Within r2SCAN meta-GGA, BaCo2O3 (I41/amd) is found to have a bulk modulus of 118 GPa.

YPdPt6Al4 (P-6m2) was studied in r2SCAN meta-GGA, where its bulk modulus equals 168 GPa.

Ni4Sb3Te2 (R-3m) was studied in r2SCAN meta-GGA, where its bulk modulus equals 44 GPa.

Within r2SCAN+U, MgAl4V3O4(BO3)4 (Pm) is found to have a bulk modulus of 175 GPa.

Within r2SCAN+rVV10, CsCuPoTe3 (P212121) is found to have a bulk modulus of 19 GPa.

Sc2Zr4O8Se2S (P3m1) was studied in r2SCAN+rVV10, where its bulk modulus equals 88 GPa.

Within r2SCAN meta-GGA, TiNb3PS5 (P21) is found to have a bulk modulus of 101 GPa.

ordered Hg0.2Zn0.8Se (I-4) was studied in r2SCAN+rVV10, where its bulk modulus equals 65 GPa.